monoclinic Cs2PdI2F4 (C2/m) (+1% uniaxial strain along [010]) was studied in HSE06@PBE, where its theoretical smallest direct gap equals 1.305 eV. Within HSE06@PBE, trigonal W2Mo2Se7Te (P3m1) (-4.5% biaxial strain in the (0001) plane) is found to have a theoretical smallest direct gap of 1.393 eV. Within PBEsol+D3(BJ), tetragonal CuCd2GaSe4 (I-42m) is found to have a theoretical smallest direct gap of 0.235 eV. orthorhombic CsCNS (Pnma) (+2.4% shear strain between [010] and [001]) was studied in HSE06@PBE, where its theoretical smallest direct gap equals 5.367 eV.